Computed values

| Formula | Symmetry | Method | Result |
|---|---|---|---|
| F6Li2Na2Ni | P-31m, trigonal | r2SCAN+U | local magnetic moment on Ni 1.76 μB; local magnetic moment on F 0.03 μB |
| Cs4MnS4 | P42/nmc, tetragonal | r2SCAN+rVV10 | local magnetic moment on Mn 2.79 μB; local magnetic moment on S -0.04 μB |
| FeIr2Rh | I4/mmm, tetragonal | r2SCAN | local magnetic moment on Fe 3.21 μB; local magnetic moment on Rh 0.11 μB; local magnetic moment on Ir 0.15 μB |
| CoLa3 | Cmcm, orthorhombic | r2SCAN | local magnetic moment on Co -0.08 μB |
| Br4TlU | C2/c, monoclinic | r2SCAN+U | local magnetic moment on U 2.71 μB |
| Co2InNb | Fm-3m, cubic | r2SCAN | local magnetic moment on Co 1.23 μB; local magnetic moment on Nb -0.15 μB |
| Cl6InPuTl | Pc, monoclinic | r2SCAN+U | local magnetic moment on Pu 3.88 μB |
| Ca3Cl12Cs4Pu | Im-3m, cubic | r2SCAN+rVV10 | local magnetic moment on Pu 5.37 μB |
| Al2BaIrZn | P4/mmm, tetragonal | r2SCAN | local magnetic moment on Ba 0.08 μB; local magnetic moment on Ir 0.10 μB |
| C24H24CoN6O4 | P-1, triclinic | r2SCAN+rVV10 | local magnetic moment on Co 2.60 μB |
| MnSe6Tl2V2 | C2/m, monoclinic | r2SCAN+rVV10 | local magnetic moment on Mn 3.64 μB; local magnetic moment on V 1.81 μB |
| CuO4Os | P2/c, monoclinic | r2SCAN | local magnetic moment on Cu -0.29 μB; local magnetic moment on Os 0.55 μB |
| UCo2Si2 | I4/mmm | r2SCAN | local magnetic moment on U 2.07 μB; local magnetic moment on Co -1.06 μB |
| KScPuCl6 | P-31c | r2SCAN+U | local magnetic moment on Sc 0.16 μB; local magnetic moment on Pu 5.34 μB |
| AcAlI | P-3m1, trigonal | r2SCAN+rVV10 | local magnetic moment on Ac 0.07 μB |
| I6Na3Pu | C2, monoclinic | r2SCAN+U | local magnetic moment on Pu 4.93 μB |
| InPuSn2Br8 | P-1 | r2SCAN+U | local magnetic moment on Pu 4.82 μB |
| CdF6K3 | P21/c, monoclinic | r2SCAN | local magnetic moment on Cd 0.20 μB |
| Cu2F8RbSn | P-1, triclinic | r2SCAN | local magnetic moment on Cu 0.42 μB |
| NiPt3 | Cmmm | r2SCAN | local magnetic moment on Ni 1.13 μB |
| EuF6Rb3 | R-3m, rhombohedral | r2SCAN | local magnetic moment on Eu 5.87 μB |
| Ca2NpO5 | C2/c | r2SCAN | local magnetic moment on Np 0.98 μB |
| WNi14Zn | P4/mmm | r2SCAN | local magnetic moment on W -0.09 μB |
| Cs2Hg2F7 | P-1 | r2SCAN | local magnetic moment on Hg 0.17 μB |
| Na2O6OsRu | P21/c, monoclinic | r2SCAN | local magnetic moment on Ru 1.16 μB; local magnetic moment on Os -0.96 μB |
| RhPt12Sb3 | P4/mmm | r2SCAN | local magnetic moment on Rh 0.76 μB |
| CuO7P2Pd | C2/c, monoclinic | r2SCAN | local magnetic moment on Cu 0.71 μB |
| CuLi4O18P6 | P1, triclinic | r2SCAN+U | local magnetic moment on Cu 0.75 μB |
| Se2Yb | P4/nmm, tetragonal | r2SCAN | local magnetic moment on Yb 0.53 μB |
| CaSc2Y | P4mm, tetragonal | r2SCAN | local magnetic moment on Y -0.44 μB |
| CNaNpO5 | Pmn21, orthorhombic | r2SCAN+U | local magnetic moment on Np 1.56 μB |
| CsEu2LiO4 | Cmcm, orthorhombic | r2SCAN | local magnetic moment on Eu 5.98 μB |